According to ωB97M-V/SMD//B3LYP-D4, the Zr(OH)₃-NHZr(OH)₃ + H₃O⁺ acid hydrolysis reaction (aq, Zr–N cleavage, cluster model of oxidized Zr nitride surface) (3 further explicit waters, etchant at 1 mol/L, hydrolysis) (remark: this method missed its lab check; the metal has fewer neighbors than in many solids, so may react far more easily than its film; the metal may hold too few waters; ωB97M-V's barriers on metals are below measured ones; forms with a further bridge, which can be much lower, were left out) has a continuum solvation contribution to the Gibbs energy of activation at 25 °C of -0.1 kJ/mol, a zero-point energy contribution to the Gibbs free energy of activation at 25 °C of -8.5 kJ/mol, a thermal correction to ΔH‡ at 25 °C (ZPE not included) of -0.2 kJ/mol and a −TΔS‡ at 25 °C of -1.0 kJ/mol.